{"formula": "O-site Cl dopant in amorphous InGaZnO (In/Ga/Zn = 1/1/2)", "xc": "HSE06", "remark": "a learned potential made the glass; not checked against measurements; the sites that gave a value needn't be typical", "standard deviation over sites of the Fermi level, counted upwards from the conduction band minimum, at which the ion takes two electrons and parts into a neutral O vacancy and a distant ion (charge +1) [eV]": 0.24}
{"formula": "α-cristobalite-type SiO2(101) with a surface OCH3 concentration of 4.9 × 10¹⁸ m⁻²", "case": "surface O atom (bonded to C and Si, and to Al of the adsorbate; 0.9 Å below the adsorbate-free surface's top heavy atom) beside reacted AlCl3 (split into AlCl2 (on O) and CH3Cl (with CH3 from the slab, with no bond to the surface)), adsorbed at a surface density of 0.61 × 10¹⁴ per cm²", "xc": "HSE06 ΔSCF on r2SCAN+rVV10 geometries", "remark": "its lab check passed, but had no case like this; other products may be lower", "O 1s binding energy (referenced to the vacuum level of the adsorbate-free surface, calibrated to one measured line) [eV]": 538.82, "O 1s binding energy shift relative to the substrate peak [eV]": 2.02}
{"formula": "cubic diamond (C)", "case": "platinum substitutional (Pt_{C}), charge -2, spin 1, about C3v symmetry, nucleus: C with 3 C at 1.47 to 1.50 Å and 1 Pt at 1.89 Å, 1.89 Å from the atom with the most spin, mean of 3 alike", "xc": "HSE06", "remark": "the ground state is unsure", "¹³C hyperfine tensor eigenvalue with the smallest absolute value [MHz]": 0.05, "A(¹³C) principal value (second largest in magnitude) [MHz]": -1.74, "¹³C hyperfine tensor eigenvalue with the largest absolute value [MHz]": 39.4, "core-polarization contribution to the ¹³C isotropic hyperfine coupling constant [MHz]": -17.0}
{"formula": "a Si vacancy near the interface of Si3N4 on Si(111)", "case": "7.0 Å into the Si from interface 1, at a site bonded to 4 Si", "xc": "HSE06", "remark": "one site in one model", "net magnetic moment (spin only) in charge state -2 [μB]": 0.00, "nearest Si–Si spacing across the vacancy for q = -2 [Å]": 2.98}
{"formula": "fluorine substituting for oxygen in amorphous InGaZnO4", "case": "mean over 3 sites with 3 In + 1 Zn around the defect's anion", "xc": "HSE06", "remark": "a learned potential made the glass; not checked against measurements; a lower hop is often missed; one hop doesn't show how mobile it is; the sites that gave a value needn't be typical", "lowest single-hop migration barrier of F, charge +1 [eV]": 2.08}
{"formula": "rutile (TiO2)", "case": "rhenium substitutional on titanium (Re_{Ti}), charge 0, spin 3/2, about D2h symmetry, nucleus: O with 3 Ti at 1.94 to 1.99 Å, 5.45 Å from the atom with the most spin, mean of 4 alike", "xc": "HSE06", "smallest-magnitude principal value of the ¹⁷O hyperfine tensor [MHz]": -0.40, "principal component of A(¹⁷O) with the second-largest magnitude [MHz]": -0.48, "¹⁷O A-tensor eigenvalue of largest magnitude [MHz]": -0.58, "core correction A_1c to the ¹⁷O Fermi-contact hyperfine coupling [MHz]": -0.07}
{"formula": "gas-phase metathesis of ReF6 with SiH3N(CH3)2 to form Re(N(CH3)2)F5 and SiH3F", "xc": "ωB97X-D3(BJ)", "entropy of reaction at 298 K and 1 bar [J/(mol K)]": -3.2, "zero-point vibrational energy contribution to the heat of reaction [kJ/mol]": 2.4}
{"formula": "one sulfur atom introduced into the amorphous TaN structure", "case": "most favorable site in a single supercell, 2.37, 2.43, 2.46 and 2.67 Å from nearby Ta atoms, zero-point energy not included", "xc": "RPBE on rescaled r2SCAN geometries", "remark": "not checked against measurements; the glass itself settled at a site, which makes this unsure; a most stable site has a host atom moved to another place, and a lower one may have been missed; a learned potential made the glass", "dissolution energy per atom from gaseous triplet S2 at the most stable site [eV]": -1.54}
{"formula": "an adlayer of AlCl on Al-terminated Ni2Al3(10-11)", "case": "1.21 nm² cell", "xc": "rev-vdW-DF2", "φ (coverage 9.9 nm⁻²) [eV]": 4.92, "average QTAIM (Bader) charge per adsorbate at 9.9 nm⁻² [e]": -0.15}
{"formula": "OH-terminated amorphous HfO2 (6.7 OH nm⁻²)", "case": "band of the bend of OH bonded to two Hf (the 4th highest in wavenumber of 7 such; one mode per cell) at the reacting site after the step O-HfCl3* + H2O → O-HfCl2(OH)* + HCl (earlier: HfCl4 binds at O-H and loses Cl as HCl), cell area 1.2 nm²", "xc": "r2SCAN+rVV10", "remark": "not checked against measurements; one small patch, and a learned potential made the glass; the product may have lower forms", "IR intensity per cell with the field normal to the surface [km/mol]": 65}
{"formula": "vitreous GeS2", "case": "one H2O molecule, one amorphous cell, at the diffusion path's bottleneck, nearest atom 2.45 Å from its center in the gas-free matrix, minimum penetrant–matrix distance H–S 2.22 Å", "xc": "transition-state theory on r2SCAN+rVV10", "remark": "not checked against measurements; a learned potential made the glass; may hold only below about 10^3 Pa; uncertain by an order of magnitude or more; a real film may be far more permeable", "cell-specific log10 permeability (mol/(m s Pa), dilute gas, T = 25 °C)": -14.8}
{"formula": "unpassivated (0001) face of hexagonal La2O3", "case": "ordered monolayer of the thiol C12H26S (R-SH → RS* + H*, R = dodecyl, H* on a surface anion), 3.74 × 10¹⁴ molecules/cm², 2 per cell", "xc": "rev-vdW-DF2", "remark": "not checked against measurements; includes a rearrangement of the surface", "monolayer formation energy per molecule from the uncoated substrate and the vapor (negative values favorable) [eV]": -2.24, "SAM formation energy per area vs the unfunctionalized surface and gas-phase precursor (favorable when negative) [eV/nm²]": -8.4}
{"formula": "aqueous-phase scission of the molybdenum–oxygen bond in MoO2(OH)-OMoO2OH (a molecular model for MoO3) by HF", "case": "extra explicit waters: 3, etchant: 1 M, path: new group binds to the metal first", "xc": "PBE0-D3(BJ)/SMD//B3LYP-D4", "remark": "this method missed its lab check; includes the metal's uptake of water; the metal may hold too few waters; forms with a further bridge, which can be much lower, were left out", "ΔG_RC relative to isolated reactants (T = 25 °C) [kJ/mol]": 18.3, "Gibbs free energy of the first transition state (Mo-F bond formation and H transfer) relative to the separated reactants at 25 °C [kJ/mol]": 38.3, "relative Gibbs energy of TS2 (Mo-O cleavage and H transfer, 25 °C, separated reactants = 0) [kJ/mol]": 23.7, "relative free energy of the product complex (PC) at 25 °C, with the sum of the isolated reactants set to zero [kJ/mol]": 14.3}
{"formula": "alpha-Al2O3", "sg": "R-3c", "case": "zirconium substitutional on aluminum paired with a calcium substitutional on aluminum (Zr_{Al}–Ca_{Al}), charge +2, spin 1, about C1 symmetry, nucleus: Al with 6 O at 1.80 to 2.03 Å, 1.97 Å from the atom with the most spin, mean of 2 alike", "xc": "HSE06", "²⁷Al C_Q [MHz]": 4.96, "asymmetry parameter of the electric-field-gradient (EFG) tensor": 0.31, "Voronoi spin population of the atom [electrons]": -0.007, "l = 0 projected spin population in the atom's PAW sphere [electrons]": -0.002, "integrated p spin density inside the atomic PAW sphere [electrons]": -0.003, "integrated d spin density inside the atomic PAW sphere [electrons]": -0.002}
{"formula": "orthorhombic CaAg2", "sg": "Imma", "xc": "RPBE", "remark": "not checked against measurements", "ballistic-limit conductance per cross-sectional area, current crossing the (001) plane [×10¹⁵ S/m²]": 0.470, "ballistic-limit conductance per cross-sectional area, current crossing the (100) plane [×10¹⁵ S/m²]": 0.529, "ballistic-limit conductance per cross-sectional area, current crossing the (010) plane [×10¹⁵ S/m²]": 0.399, "ballistic-limit conductance per cross-sectional area, current crossing the (110) plane [×10¹⁵ S/m²]": 0.522, "ballistic-limit conductance per cross-sectional area, current crossing the (101) plane [×10¹⁵ S/m²]": 0.523, "ballistic-limit conductance per cross-sectional area, current crossing the (011) plane [×10¹⁵ S/m²]": 0.432}
{"formula": "amorphous ternary oxide containing indium and zinc in a mole ratio of 2 to 1", "case": "O atom (neighbours In at 2.14 Å (which has 5 O), In at 2.16 Å (5 O), In at 2.30 Å (6 O), In at 2.33 Å (6 O)), pristine, quenched model 7, 1 eV broadening, energies calibrated against the measured ZnO peak", "xc": "LAK with a full core hole on r2SCAN geometries", "remark": "such values missed their lab check; a learned potential made the glass", "O K-edge absorption threshold (taken at a cross-section of 0.25 Mb) [eV]": 531.46, "O K-edge absorption centroid position in the 528–548 eV window [eV]": 538.00, "energy position of peak 1 of 2 in the O K-edge X-ray absorption near-edge structure [eV]": 533.1, "energy position of oxygen K-edge XANES peak 2 of 2 [eV]": 537.2}
{"formula": "oxygen vacancy with an added fluorine atom near the interface of monoclinic HfO2(001) deposited on amorphous SiO2", "case": "d_int = 6.2 Å (in a-SiO2, from interface #1)", "xc": "HSE06", "remark": "one site in one model; shallow levels aren't counted", "stable charge state with the Fermi level at the VBM of monoclinic HfO2 [e]": 1, "equilibrium charge state q for E_F at the monoclinic HfO2 CBM [e]": -1}
{"formula": "the gas-phase dissociation NbCl5(NCMe) → NbCl5 + MeCN", "case": "NCMe: acetonitrile", "xc": "PBE0-D3(BJ)//ωB97X-D3(BJ)", "remark": "not checked against measurements", "bond dissociation energy at 0 K [eV]": 0.74}
{"formula": "AlI4(ads) → AlI3(ads) + I(ads) on Al/Cu-terminated η2-CuAl(001) in the b < c < a axis setting", "xc": "rev-vdW-DF2", "Al-I bond length in the transition state (breaking bond) [Å]": 3.58, "abs(ν_imag) at the TS, rigid slab [1/cm]": 17, "Q_ads^TS (Bader, net) [e]": -1.27, "ZPE(TS) − ZPE(reactant state) [eV]": 0.00}
{"formula": "polar Pca2₁ phase of HfO2 with 6.25 cat.% Y and compensating vacancies on 1.56% of O sites", "case": "(111)-oriented film at +2% epitaxial strain, biaxial, one Hf30Y2O63 special quasirandom structure, uniform switching through the Pbcm phase, oxygen ions passing through the cation planes", "xc": "LDA", "remark": "not checked against measurements", "energy barrier for polarization reversal [meV per formula unit]": 174.8, "energy difference between the reversed and initial states at fixed dopant positions [meV per formula unit]": -3.1, "spontaneous polarization P_s (half the switched charge along c) [μC cm⁻²]": 69.9}
{"formula": "fourth intermediate in the aqueous cleavage of the Si-N bond of Si(NH2)2(OH)-NHSiH3 (a cluster model of silicon nitride) by H3PO4", "case": "3 further explicit waters, etchant at 1 mol/L, associative path; at this point: adduct", "xc": "B3LYP-D4/C-PCM", "silicon–nitrogen separation along the bond to the leaving group [Å]": 1.938}
{"formula": "anatase TiO2:La,V (1 La and 1 V at Ti sites, 16-formula-unit cell)", "case": "most stable configuration found, cell and ions fully relaxed, P1 symmetry, ideal anatase axes (a ≤ b), single-domain response at fixed strain, T = 0 K", "xc": "PBEsol", "remark": "the same calculation in r2SCAN+rVV10 missed its lab check; the cell is polar, so this may be a frozen ferroelectric's response", "minimum principal static relative permittivity": 30.7, "intermediate principal static dielectric constant": 49.0, "static dielectric constant κ along the highest-permittivity principal axis": 55.4}
{"formula": "surface step CHCHCCH* → CHCCH* + CH* on molybdenum/silicon-terminated tetragonal MoSi2(110)", "xc": "rev-vdW-DF2", "C–C separation in the transition state of the bond undergoing scission [Å]": 2.04, "abs(ν_imag) at the TS, rigid slab [1/cm]": 412, "Q_ads^TS (Bader, net) [e]": -3.12, "ZPE(TS) − ZPE(reactant state) [eV]": -0.13}
{"formula": "amorphous mixed oxide of indium, gallium and zinc in the atomic proportions 1:4:1", "case": "O atom (bonded to 1 In and 2 Ga; 3.09 Å from the defect) at an O vacancy (charge +2; the missing O was bonded to 3 Ga; nearest metals Ga at 1.6 Å, Ga at 2.3 Å, Ga at 3.0 Å, Ga at 3.2 Å and Ga at 3.3 Å)", "xc": "LAK on r2SCAN geometries", "remark": "such values missed their lab check; a learned potential made the glass; includes a lasting rearrangement of the glass", "NQCC C_Q for ¹⁷O [MHz]": 3.37}